transition-state theory on HSE06-D3(BJ)//r²SCAN+rVV10 gives the reaction O-H* + HfCp(OMe)3 → O-Hf(OMe)3* + CpH (HfCp(OMe)3 = (cyclopentadienyl)trimethoxohafnium) on amorphous Al₂O₃ with 7.2 OH/nm² (A = 1.11 nm², P = 10 Pa) (remark: r2SCAN+rVV10 missed its lab check on sticking probabilities; a higher saddle may lie on the way; a lower path may exist; crowded by its periodic images; one patch of a glass that a learned potential made; other bonds change too; the slab has a lower form; with estimated vibrations) a log10 of the net rate per site in s⁻¹, ignoring competing reactions (150 °C) of 1.0, a log10 of the net rate per site in s⁻¹, ignoring competing reactions (250 °C) of 2.4, a log10 of the net rate per site in s⁻¹, ignoring competing reactions (350 °C) of 1.2 and a log10 of the net rate per site in s⁻¹, ignoring competing reactions (450 °C) of 0.2.
optB88-vdW//r²SCAN+rVV10 predicts that the reaction O-H* + MoCl5 → O-MoCl4* + HCl at a full inhibitor layer of phenylphosphonic acid (bound by PhPO3H2 + OH* → PC6H6O3* + H2O; 3.4 per nm²) on amorphous SiO2 with 4.1 OH per nm² (1.45 nm² cell) (remark: not checked against measurements; from a constrained structure, not a true saddle; one patch of a glass that a learned potential made; the slab has a lower form) has a transition-state energy (relative to the separated reactants) of 3.64 eV, an activation barrier (from the adsorbed state) of 4.44 eV and a shift of the transition-state energy by the inhibitor (inhibited less uninhibited surface, each at its best site) of 4.26 eV.